When a regular C–O bond in the interfacial region of SiO2 on 4H-SiC(1-100) (0.4 Å into the amorphous SiO2 from interface 1, total charge 0, reaction: C-O + HF → C-F + H-O) is calculated with HSE06 (remark: one path at one site in one model; may include a change elsewhere in the stack; not checked against measurements), the initial-state energy, E_IS, with the lone neutral site and HF in the gas phase as the energy zero is 0.05 eV, the E_TS relative to neutral site + HF(g) is 2.18 eV and the energy change from the isolated neutral site and gaseous HF to the final state is 1.21 eV.

We ran RPBE on a near-interface O vacancy at SiO2 on fully relaxed Si0.25Ge0.75(001) (0.1 Å into the Si0.25Ge0.75 from interface 1, total charge 0, reaction: Si-Si + HF → Si-F + H-Si) (remark: one path at one site in one model; an end point may not be fully relaxed; the path dips below its start; not checked against measurements) and found that its initial-state energy, E_IS, with the lone neutral site and HF in the gas phase as the energy zero is 0.32 eV.

We ran r2SCAN on an O vacancy near the interface of orthorhombic Hf0.5Zr0.5O2(100) on amorphous SiO2 (5.0 Å into the amorphous SiO2 from interface 1, total charge 0, reaction: Si-Si + HF → Si-F + H-Si) (remark: one path at one site in one model; may include a change elsewhere in the stack; not checked against measurements) and found that its initial-state energy, E_IS, with the lone neutral site and HF in the gas phase as the energy zero is -0.42 eV, its E_TS relative to neutral site + HF(g) is 0.84 eV and its energy change from the isolated neutral site and gaseous HF to the final state is -2.23 eV.